{"compound": "bare Pt(111) surface", "system": "band of the Mo-O stretch of O bonded to Mo and Pt (one mode per cell) at the reacting site after the step MoO2Cl2 → MoO2Cl* + Cl*, 1.1 nm² per periodic cell", "method": "DFT (PBEsol)", "remark": "such values missed their lab check in r2SCAN+rVV10; the product may have lower forms", "harmonic wavenumber [cm-1]": 786}
{"compound": "zincblende indium phosphide", "system": "H-N pair (H(i)–N(P)), charge 0, C3v symmetry, local vibrational mode: the highest of 4, mainly a stretch of N-H", "method": "RPBE at r2SCAN's lattice", "harmonic wavenumber (64-site cell, one k-point) [cm-1]": 3036}
{"compound": "Ru(0001), with a quarter layer of O in hcp hollows (2×2)", "system": "band of the bend of CH bonded to two C and Ru (the 2nd highest in wavenumber of 5 such; 2 modes per cell) at the reacting site after the step RuCp2 → C10H9Ru* + H* (RuCp2 dissociates at a C-H bond of a ring), 1.0 nm² cell", "method": "rev-vdW-DF2", "remark": "such values missed their lab check in r2SCAN+rVV10; the product may have lower forms", "harmonic wavenumber (intensity-weighted mean) [cm-1]": 1231}
{"compound": "(101) surface of α-cristobalite SiO2 with 4.9 Q³ silanols/nm²", "system": "band of the rock of CH3 bonded to O (6 modes per cell) at the reacting site before the step O-Hf(OMe)3* → O-HfH(OMe)2* + H2C=O (earlier: Hf(OMe)4 monomer binds at O-H and loses OMe as MeOH), 1.6 nm² per periodic cell", "method": "DFT (PBEsol)", "remark": "such values missed their lab check in r2SCAN+rVV10", "harmonic wavenumber (intensity-weighted mean) [cm-1]": 1133}
{"compound": "adsorbate-free Si(001)-(2x1)", "system": "band of the wag of GeH2 bonded to C and Si (mixed with the rock of CH3 bonded to Ge; one mode per cell) at the reacting site after the step GeH3CH3(g) → GeH2CH3* + H* (at the two atoms of one dimer (bare Si and bare Si)), 2.4 nm² per periodic cell", "method": "rev-vdW-DF2", "remark": "the product may have lower forms", "harmonic wavenumber [cm-1]": 623}
{"compound": "zinc-blende GaAs", "space_group": "F-43m", "system": "Ga on As's site next to interstitial H, charge -1, Cs symmetry, local vibrational mode: the 2nd highest of 3", "method": "PBEsol at r2SCAN's lattice", "remark": "the cell may be too small", "harmonic wavenumber (64-site cell, one k-point) [cm-1]": 1014}
{"compound": "2H-tungsten disulfide", "space_group": "No. 194", "system": "H-Ta pair (H(i)–Ta(W)), 2H polytype, at the measured lattice, charge 0, C2v symmetry, local vibrational mode: the 3rd highest of 4", "method": "r2SCAN meta-GGA", "harmonic wavenumber [cm-1]": 775, "harmonic wavenumber (D in place of the defect's H) [cm-1]": 561}
{"compound": "bixbyite In2O3", "space_group": "Ia-3", "system": "Al on In's site next to N on O's site, charge 0, C1 symmetry, local vibrational mode: the 3rd highest of 3, in a phonon gap", "method": "PBEsol at r2SCAN's lattice", "remark": "its lab check passed, but had no case like this", "harmonic wavenumber [cm-1]": 265}